Calculated properties

| compound | method | remark | dNN(Rh) at the step foot [Å] | q_Bader at the step foot [e] | absolute Hirshfeld spin moment at the foot of the step [μB] |
|---|---|---|---|---|---|
| single Rh adatom at an A-type step on Rh(111) with Co in every other edge site | DFT (PBEsol) | the added element's arrangement is assumed | 2.49 | -0.06 | 0.33 |